{"compound": "SnGeSi", "space_group": "#44", "system": "(100) biaxial strain, ε = -1.6%", "method": "DFT-PBEsol", "mean density of states in a window of roughly ±0.2 eV centred on EF [states/eV per atom]": 0.075, "energy relative to the unstrained structure [meV per atom]": 5.562, "average in-plane stress (tensile positive) [GPa]": -2.206}